Simulation summary

[LDA] potassium astatide [Fm-3m], neutral K vacancy, 32-atom simulation cell (remark: doubtful): total magnetization of the cell = 0.002 Bohr magnetons, largest local spin magnetic moment μ_spin = 0.000 Bohr magnetons
[r2SCAN] MnPd9Sc2 [P4/mmm]: a = 3.950 Å, length of lattice vector c = 11.86 Å
[rev-vdW-DF2] In4Ga2PAs5 [Pm], neutral As vacancy (site 3 of 5), 24-atom cell, from the pure elements (remark: doubtful: it includes the strain energy of another functional's geometry): formation energy = 2.01 eV
[PBEsol] C4Si3Ta [P3m1], substitutional B impurity at the C site (site 3 of 4), substituted fraction x = 1/16 (remark: doubtful: the average over energy may be far from the value at the Fermi level itself, and can even change the other way): density of states within about 0.4 eV of the Fermi energy = 0.225 states/eV per atom
[rSCAN] C9Ca9Se2Te [P-62m]: hole eff. mass (directional harmonic avg.) = 0.574 m_0, median ħω of optical transitions = 5.413 eV, mixing energy relative to Ca3SeC3 and Ca3TeC3 in the P-6m2 structure = 2.527 meV per atom
[DD-r²SCANH] magnesium sesquicarbide [C2/m]: computed largest Eg near the Fermi energy = 2.671 eV, computed ε(lowest unoccupied) − ε(highest occupied) = 2.671 eV
[HSE06] FeCoPt6 [Fm-3m]: E_form = -0.43 eV per atom
[mBEEF] In4P3Sb [R3m], neutral P-on-Sb antisite, vs. pure elements, 32 atoms/cell (remark: doubtful: it includes the strain energy of another functional's geometry): formation energy = -0.45 eV
[r2SCAN] CaCl6CsMn (100) surface [C2], film thickness 10.4 Å: surface energy σ = 0.17 J/m²
[r2SCAN] K2Sn3Te5 [C2/m], (100) surface, 13.6 Å film: EA = 3.48 eV
[optB88-vdW] AgBa2Pd3Sb4 [P-4m2]: density of states within about 0.4 eV of the Fermi energy = 0.455 states/eV per atom
[MACE-MPA-0 (machine-learned potential)] Ga3LaPt (100) surface [I4mm], film thickness 6.5 Å: surface energy σ = 1.03 J/m²
[HSE06+D3(BJ)] SbS2 [C2/m], Bi substituting for Sb (site 2 of 2), 1 in 12: substitution energy = -0.30 eV
[r2SCAN] BaF5Y [P4/mmm], neutral Ba vacancy, 28-atom simulation cell: mean radial shift ⟨Δr⟩ of the defect's first neighbours (negative if inward) = 0.122 Å, maximum host-atom displacement = 0.155 Å
[HSEsol] KOTl (010) surface [C2/m], film thickness 5.4 Å: IP = 3.65 eV
[HSEsol] Mg2Pd3Pt (010) surface [Cmmm], film thickness 12.1 Å: vacuum work function = 4.51 eV